| compound | space group | method | remark | highest Γ-point phonon frequency [cm⁻¹] |
|---|---|---|---|---|
| Mg2Sc6O | Fm-3m | HSE06 | without LO-TO splitting | 346 |